InAgTe<sub>2</sub> (P-42<sub>1</sub>m), (1 0 0)-oriented surface, 3.7 Å film
functional: PET-OMAD-S (machine-learned potential)
E<sub>surf</sub>: 0.30 J/m2

GaAlN<sub>2</sub> (P3m1), (11-20)-oriented surface, 7.9 Å film
functional: PET-OMAD-S (machine-learned potential)
E<sub>surf</sub>: 2.08 J/m2